Computed values

ReOF$_2$, neutral missing O atom in a sheet, 32-atom cell by HISS → theoretical ε(lowest unoccupied) − ε(highest occupied) 0.691 eV